SnIrMnTi (space group F-43m), neutral antisite iridium on the manganese sublattice (IrMn), 32-atom cell by DFT-PBEsol (remark: doubtful: the moment doesn't fit the electron count, so bands are partly filled on this k-mesh) => net spin magnetic moment per cell 1.205 μB, largest atomic spin magnetic moment 1.433 μB
PbMgSSe (space group P-6m2), phosphorus replacing sulfur (PS) (next to 6 Mg), 1 in 8 by DFT-r2SCAN (remark: doubtful: the moment doesn't fit the electron count, so bands are partly filled on this k-mesh) => net spin magnetic moment per cell 0.889 μB, largest atomic spin magnetic moment 0.409 μB
Zn2Cd2SeTe3 (space group P-4m2), bismuth replacing tellurium (BiTe) (next to 4 Cd), 1 in 12 by r2SCAN+D4 (remark: doubtful) => net spin magnetic moment per cell 0.333 μB, largest atomic spin magnetic moment 0.103 μB
Fe2Ga2S5, In substituting for Fe in a sheet, 1 in 8 by HISS (remark: not the ground state) => net spin magnetic moment per cell 27.22 μB, largest atomic spin magnetic moment 3.611 μB
Bi2S2Se, arsenic replacing selenium (AsSe) in a sheet, 1 in 7 by DFT-PBEsol => net spin magnetic moment per cell 1 μB, largest atomic spin magnetic moment 0.234 μB
minium (Pb3O4), cadmium replacing lead (CdPb) (6-fold site), 1 in 12 by DFT-r2SCAN (remark: doubtful: the moment doesn't fit the electron count, so bands are partly filled on this k-mesh) => net spin magnetic moment per cell 1.665 μB, largest atomic spin magnetic moment 0.143 μB
SnI2 (space group C2/m), tellurium replacing iodine (TeI) (site 2 of 3), 1 in 18 by optPBE-vdW (remark: doubtful: the moment doesn't fit the electron count, so bands are partly filled on this k-mesh) => net spin magnetic moment per cell 0.748 μB, largest atomic spin magnetic moment 0.195 μB
shcherbinaite (V2O5), tellurium replacing vanadium (Te_V), 1 in 8 by PBEsol+SOC => net spin magnetic moment per cell 0.997 μB, largest atomic spin magnetic moment 0.373 μB, maximum absolute m_orb over all atomic sites 0.003 μB
ZnCd2MgTe4 (space group R3m), antimony replacing tellurium (SbTe) (next to 1 Cd and 3 Zn), 1 in 16 by r2SCAN+rVV10 (remark: doubtful) => net spin magnetic moment per cell 0.438 μB, largest atomic spin magnetic moment 0.077 μB
WO3 (space group P4/nmm), V substituting for W, 1 in 8 by r2SCAN+rVV10 (remark: doubtful: the moment doesn't fit the electron count, so bands are partly filled on this k-mesh) => net spin magnetic moment per cell 0.799 μB, largest atomic spin magnetic moment 0.090 μB
tavorite-type FeSO4F (space group C2/c), bromine replacing oxygen (BrO) (site 1 of 2), 1 in 16 by TPSS (remark: not the ground state) => net spin magnetic moment per cell 19 μB, largest atomic spin magnetic moment 4.047 μB
PtN2O2 (space group R-3m), silver replacing platinum (AgPt), 1 in 7 by DFT-r2SCAN => net spin magnetic moment per cell 3 μB, largest atomic spin magnetic moment 0.699 μB